DFT results

At the PBEsol level, CaZn2Al2 (space group I4/mmm, tetragonal) shows a theoretical density of 3.99 g/cm3 and a DOS(E_F) of 0.36 per eV per atom. According to r²SCAN, TaCuB4 (space group Amm2, orthorhombic) has a theoretical density of 8.34 g/cm3, a cohesive energy per atom of 6.34 eV atom⁻¹ and a DOS(E_F) of 0.06 per eV per atom.